Calculated properties

According to GW (G0W0@LDA), InAlSb<sub>2</sub> (space group P3m1, #156) has a theoretical band gap of 0.8 eV.
At the GGA-PBE level, an ultrathin sheet of GeSc<sub>2</sub>Se<sub>2</sub>Te<sub>2</sub> (remark: doubtful) shows an E<sub>vac</sub> − E<sub>CBM</sub> of 5.7 eV.
At the MACE-MPA-0+D3(BJ) (machine-learned potential) level, tetragonal Ruddlesden-Popper Sr<sub>3</sub>Hf<sub>2</sub>O<sub>7</sub> (+0.8% equibiaxial strain in (001)) shows an elastic strain energy of 1.778 meV per atom and an average in-plane normal stress (+ tensile, − compressive) of 2.379 GPa.
According to r²SCAN, normal spinel cobalt gallate (remark: not the ground state) has a largest atomic spin magnetic moment of 2.459 μB.